{"formula": "antiparallel bilayer ZrSe₂ with AbC AcB stacking", "case": "under a normal load of 1 GPa, stacking sequence read from the bottom, uppercase = anion", "xc": "optB86b-vdW", "remark": "not checked against measurements; sensitive to the choice of valence shells", "vertical separation between the closest atomic planes of neighboring layers [Å]": 2.942}
{"formula": "isolated slab with 8 metal-atom layers built from bulk ferroelectric Pca21 ZrO₂ in the (001) orientation", "case": "polar axis ∥ c, H₂O coverage of 2 per 27 Å² cell on each face, face signs from as-cut P", "xc": "HSE06 on r²SCAN+rVV10 geometries", "remark": "not checked against measurements; the film left that phase as it relaxed, and what it became depends on the search; sensitive to the arrangement of H; the k-mesh can miss a band edge", "ionisation potential at the positive polar surface [eV]": 5.87, "ionization potential of the negatively polarized surface [eV]": 6.55, "electron affinity E_vac − EC on the side with positive bound polarization charge [eV]": 0.65, "electron affinity of the negative polar surface [eV]": 1.33, "calculated electronic band gap (counting any surface states) [eV]": 5.2}
{"formula": "InGaZnO₄ (indium gallium zinc oxide)", "sg": "P2/m, No. 10", "case": "Mn incorporated on the Ga sublattice (Mn_Ga), cation-ordered cell, M = 3 μB at charge +1, M = 4 μB at charge 0", "xc": "HISS", "remark": "this method missed its lab check", "donor level (1+/0) above Ev [eV]": 1.17, "donor level (1+/0) below Ec [eV]": 2.88}
{"formula": "system of one N atom and a single unsupported 1H-WS₂ sheet without defects", "case": "at its landing site", "xc": "r²SCAN+rVV10", "remark": "within the noise", "harmonic wavenumber of the guest with the sheet held still (3rd highest mode, negative if imaginary) [cm-1]": -35}
{"formula": "rock-salt MgO", "case": "S incorporated on the O sublattice (S_O), total magnetic moment 0 μB for q = +4 and 1 μB for q = +3", "xc": "DFT-r2SCAN", "remark": "one charge is never the lowest (negative U); the spin is unsure; an unsure charge correction; one charge would lose its carrier to a band; from an extrapolated curve; such values missed their lab check", "relaxation energy in charge state +4, from the equilibrium geometry of charge state +3 [eV]": 3.19}
{"formula": "gaseous GeClBr2", "case": "name: dibromochlorogermyl radical", "xc": "binary-encounter-Bethe (BEB) theory on Hartree-Fock orbitals with an ωB97M-V threshold", "remark": "not checked against measurements", "electron-impact total ionization cross section (TICS) at 70 eV [Å²]": 13.6, "electron-impact total ionization cross section (TICS) at 100 eV [Å²]": 12.8, "electron-impact total ionization cross section (TICS) at 200 eV [Å²]": 9.61, "electron-impact total ionization cross section (TICS) at 500 eV [Å²]": 5.38, "electron-impact total ionization cross section (TICS) at 1000 eV [Å²]": 3.20}
{"formula": "Zr + In system (two neutral atoms in free space)", "case": "lowest-energy state found, with respect to the isolated atoms", "xc": "scalar-relativistic MP2", "remark": "not checked against measurements", "interatomic potential energy U(r) at r = 1.5 Å [eV]": 31.50, "interatomic potential energy U(r) at r = 1.6 Å [eV]": 21.54, "interatomic potential energy U(r) at r = 2 Å [eV]": 4.048, "interatomic potential energy U(r) at r = 2.2 Å [eV]": 0.849, "interatomic potential energy U(r) at r = 2.4 Å [eV]": -0.604}
{"formula": "dissociation step *AlH₂(CH₂CHCH₂) → *AlH₂ + *CH₂CHCH₂ on the (110) facet of CoAl terminated by both Al and Co", "xc": "rev-vdW-DF2", "remark": "this method missed its lab check", "reaction barrier measured from the adsorbed reactant [eV]": 0.54, "apparent activation barrier, referenced to the gas-phase reactant [eV]": -3.04}
{"formula": "the reaction BHOH* → BOH* + H* on Mo(111)", "xc": "RPBE//rev-vdW-DF2", "remark": "not checked against measurements", "ΔEr (each adsorbed species calculated separately) [eV]": -0.08}
{"formula": "amorphous Al2O3 with 7.2 OH per nm²", "case": "Ti atom (bonded to 4 Cl, and to 2 O of the surface) of intact adsorbed TiCl4, coverage 0.90 per nm²", "xc": "PBEsol ΔSCF on r²SCAN+rVV10 geometries", "remark": "its lab check passed, but had no case like this; one small patch, and a learned potential made the glass; the surface is metastable, as it has a lower form; its calibration, in a metal, may not carry over; less sure, as electrons probably drifted into a level that the hole pulls down; less sure for a transition metal in a compound", "BE(Ti 2p3/2) relative to E_vac of the surface prior to adsorption (single-line experimental calibration) [eV]": 462.72}
{"formula": "Ni(PF₃)(ads) on NiSi(111) with Ni/Si termination", "xc": "r²SCAN+rVV10//rev-vdW-DF2", "remark": "the same calculation in rev-vdW-DF2 missed its lab check", "formation energy taking Ni(s), HF(g), PH₃(g) and H₂(g) as the reference states [eV]": -3.93}
{"formula": "intermetallic Zr₉Ni₁₁", "sg": "I4/m, No. 87", "case": "cell and coordinates from the r²SCAN meta-GGA", "xc": "DFT-r2SCAN", "average carrier speed at the Fermi level [×10⁵ m/s]": 2.45}
{"formula": "perovskite SrTiO₃ with 3 Sr replaced by Ba in a supercell of 4 formula units", "case": "lowest arrangement found, (001) film at -1% biaxial strain, space group P4mm, pseudocubic axes a ≤ b", "xc": "DFT (LDA)", "remark": "the same calculation in PBEsol on the r2SCAN+rVV10 structure missed its lab check; functionals give different space groups; for one orientation of the dopants", "electronic contribution to the permittivity along a": 6.50, "ε∞ along b": 6.50, "c-axis electronic dielectric constant": 5.95}
{"formula": "H(O) substitutional point defect at the 180° domain wall with (010) wall plane in FE orthorhombic Pca2_1 Hf₀.₅Zr₀.₅O₂", "case": "with the tetragonal pattern reversed and the polar layers in register, which is locally Pbca, cations ordered in planes that alternate along c, charge +1, defect at (0.25, 0.25, 0.25) of the non-polar parent's cell, 4-fold O site, one defect per 53 Å² of wall", "xc": "PBEsol on r²SCAN+rVV10 geometries", "remark": "not checked against measurements; uncorrected for its images' field, which can attract the wall", "Eb to the domain wall (positive if attractive) [eV]": -0.003, "absolute energy difference between the two domains [eV]": 0.002}
{"formula": "the reaction CHC(O)CF(O)O* → CHC(O)CFO* + O* on Cu(111)", "xc": "RPBE//rev-vdW-DF2", "remark": "not checked against measurements", "ΔEr (each adsorbed species calculated separately) [eV]": -0.87}
{"formula": "amorphous In-Ga mixed oxide with a molar In-to-Ga ratio of 1:2", "case": "O atom (bonded to 1 In and 2 Ga; 3.22 Å from the defect) at interstitial H (charge +1; as a hydroxyl; nearest metals Ga at 2.4 Å, Ga at 2.5 Å, In at 2.6 Å, In at 2.9 Å and In at 3.1 Å)", "xc": "HSE06 on r²SCAN geometries", "remark": "such values missed their lab check; a learned potential made the glass", "C_Q(¹⁷O) [MHz]": 4.32}